Si (silicon), interstitial Au atom (Au_i), q = 0, S = 1/2, approximately Td symmetry by r2SCAN on HSE06 geometries (remark: this charge is never the stable one; probably depends on the cell's size) → net spin magnetization summed over all Au sites 0.12 electrons, net spin magnetization summed over all Si sites 0.88 electrons
gas-phase release of a singly charged oxygen cation from FeOCl⁺ to form FeCl by ωB97M-V//ωB97X-D3(BJ) (remark: not checked against measurements; the double hybrid and the other functionals disagree; a ground state's spin is unsure) → E_diss at 0 K 7.72 eV
missing O atom with H added, near the boundary of amorphous HfO2 on amorphous In2O3, 0.6 Å from interface 1 on the amorphous In2O3 side by hybrid DFT (HSE06) (remark: one site in one model; one charge is only metastable; the glass itself may hold the carrier; the passivant doesn't stay bonded at the defect; includes a wider rearrangement of the stack; this method missed its lab check) → (+3/+1) charge transition level above the VBM of amorphous In2O3 2.51 eV
a-SiO2 with 4.1 OH/nm², reaction O-H* + (O)2SiH(NMe2)* → (O)3SiH* + HNMe2 (later ligand exchange; following O-H* + SiH(NMe2)3 → O-SiH(NMe2)2* + HNMe2 and then O-H* + O-SiH(NMe2)2* → (O)2SiH(NMe2)* + HNMe2; the grafted Si is bonded to two O of the surface), lateral cell area of 1.45 nm² by HSE06-D3(BJ)//r2SCAN+rVV10 (remark: not checked against measurements; may be largely strain; one patch of a glass that a learned potential made) → net reaction energy to the desorbed, separated products 1.83 eV, energy of reaction to the adsorbed products (desorption not included) 0.27 eV, E_des (product) 1.56 eV
(111)-oriented CoSi2 with a bare surface ending in the atomic planes Si, Co, Si, F atom (bonded to Si of the surface) of reacted CF2 (split into CF (on Co and Si) and F (on Si)), adsorption density 0.91 nm⁻² by RPBE ΔSCF on r2SCAN+rVV10 geometries (remark: not checked against measurements; other products may be lower) → F 1s BE shift (after adding the work function of the surface without adsorbates, reference: F attached to C in CF2 vapor) -5.20 eV
combined attack of HF(aq) and H3O⁺(aq) that cleaves the Si–N bond in silicon nitride modeled as the cluster Si(NH2)3-NHSi(NH2)3, associative mechanism, 3 additional explicit waters, preformed etchant complex at 1 mol/L by LC-ωPBE-D3(BJ)/SMD//B3LYP-D4 (remark: this method missed its lab check) → free energy of adduct intermediate IM3 with respect to the isolated reactants at 25 °C -107.1 kJ mol⁻¹, ΔG(isolated reactants → H-transfer TS4) at 25 °C -104.3 kJ mol⁻¹, free energy of the adduct INT4 relative to the isolated reactants at 25 °C -132.1 kJ mol⁻¹, G_rel (TS5, H transfer, 25 °C, zero at separated reactants) -129.6 kJ mol⁻¹, Gibbs free energy of the fifth intermediate (adduct) relative to the separated reactants at 25 °C -169.0 kJ mol⁻¹, relative free energy ΔG of the adduct intermediate Int6 at 25 °C with the separated reactants taken as zero -133.9 kJ mol⁻¹
monoclinic ZrO2 [P21/c], Pt on Zr's site by DD-RSH-CAM (remark: a charge may not be stable; the carriers may be the host's own) → upper limit of the stable charge-state range 2 e
gaseous Si(SiH3)F2, name: difluoro(silyl)silicon by ωB97M-V//ωB97X-D3(BJ) → Si 3p weight in the hole orbital created by vertical ionization 59 %, Si 3s weight in the hole orbital created by vertical ionization 17 %, F 2p weight in the hole orbital created by vertical ionization 11 %, H 1s weight in the hole orbital created by vertical ionization 5 %, ionized-orbital character not attributable to occupied free-atom shells (vertical ionization) 8 %, RMS radius of the orbital vacated by vertical ionization 1.8 Å
Mn substituting Cu at the metastable Σ5 (310)[001] symmetrical tilt grain boundary of θ-CuAl2, substitutional at the most compressed Cu site, one solute per 0.91 nm² by DFT (r2SCAN) (remark: not checked against measurements) → bulk-to-segregation-site energy difference for the solute, substitutional in bulk CuAl2 as reference (negative = exothermic segregation) 0.02 eV
gas-phase dissociative ionization e⁻ + Mo(NtBu)2H2 → Mo(NtBu)H2 + NtBu⁺ (rearranged) + 2 e⁻ by r2SCAN-D4//ωB97X-D3(BJ) (remark: not checked against measurements; the double hybrid and the other functionals disagree) → thermodynamic threshold (T = 0 K) 10.96 eV
(2×2)-O_hcp/Ru(0001) at θ_O = 0.25, surface Ru atom (bonded to 9 Ru, and to O of the adsorbate; 1.2 Å below the adsorbate-free surface's top heavy atom; one of 2 alike) beside reacted O3 (split into O (on Ru) and O2 (on Ru)), adsorption density 0.99 nm⁻² by RPBE ΔSCF on r2SCAN+rVV10 geometries (remark: other products may be lower) → Ru 3d5/2 XPS peak position on a Fermi-referenced binding-energy scale calibrated with one measured line 279.87 eV, Ru 3d5/2 CLS relative to the substrate component -0.13 eV
AlN (aluminum nitride), Al-site Li (Li_Al), energetically preferred configuration in each charge state by DD-r2SCAN (remark: not checked against measurements) → relaxation volume of the defect with charge 0 4.5 Å^3, biaxial strain coefficient of the formation energy, (001) plane, tensile strain positive, charge state q = 0 -123 meV/%, strain sensitivity of the defect formation energy under [100] uniaxial tensile stress, signed minimum over orientations (q = 0) -66 meV/%, dE_f/dε for uniaxial stress ∥ [100] (ε > 0 in tension, q = 0, max. over orientations) -33 meV/%